We ran PBEsol on SrGa2B2O7 [R32] and found that its electron band mass is 0.56 mₑ. When trigonal ordered Ga0.5Al0.5P [P3m1, no. 156] (+3% uniaxial strain along [11-20]) is calculated with r2SCAN, the energy difference ΔE with respect to the unstrained lattice is 7.766 meV atom⁻¹ and the σ_uniaxial (tensile > 0) is 4.066 GPa. When triclinic AuGaTe2 [P1, no. 1] (-0.5% biaxial strain in the (001) plane) is calculated with PET-OMat-S+D3(BJ) (machine-learned potential) (remark: without LO-TO splitting), the highest-frequency Γ mode without LO–TO splitting is 236 cm-1. When tetragonal ordered MgSi0.5Ge0.5Bi2 [I-4, no. 82] is calculated with r2SCAN, the formation energy per atom is 0.07 eV atom⁻¹. We ran HSE06 on trigonal TaCo2P2 [P-3m1, no. 164] and found that its wavenumber of the lowest-lying optical phonon at the Brillouin zone centre (negative if imaginary) is 157.2 cm-1. We ran LDA on cubic Mg2HgGe [Fm-3m, no. 225] and found that its longitudinal wave speed cL in a polycrystal is 4.003 km s⁻¹, its aggregate shear-wave velocity VS is 2.249 km s⁻¹ and its elastic Debye temperature θD is 279.0 K. When CrNb2CN2 [Immm] is calculated with PET-OMat-S (machine-learned potential), the bulk elastic modulus is 240 GPa. When cinnabar-type HgSe (+1.5% biaxial strain in the (11-20) plane) is calculated with HSE06+D3(BJ), the wavenumber of the lowest-lying optical phonon at the Brillouin zone centre (negative if imaginary) is 26.24 cm-1. When RuPt2Al4 [R-3m] is calculated with PET-OMAD-S (machine-learned potential), the volume per atom is 15.0 Å³ per atom. When trigonal Ti3Co2Cu [P-3m1, no. 164] is calculated with MS1 (remark: doubtful: it includes the strain energy of another functional's geometry), the formation energy per atom is -0.43 eV atom⁻¹. We ran r2SCAN on hexagonal YN [P63/mmc, no. 194] and found that its unit cell dimension a is 4.018 Å, its unit-cell parameter c is 4.905 Å, its mass density is 4.983 g/cm3 and its average nearest-neighbor distance ⟨dNN⟩ is 2.320 Å. Measurements on YN (cubic, Fm-3m) find a density of 5.9 g/cm³ (theoretical (fully dense) density). When tetragonal HfTiNbGe [P4mm, no. 99] (on the lattice of HfTiNbSn) is calculated with HLE17, the N(E) within ~0.2 eV of EF is 0.909 states/eV per atom and the mean Fermi velocity ⟨vF⟩ is 2.907 10⁵ m/s.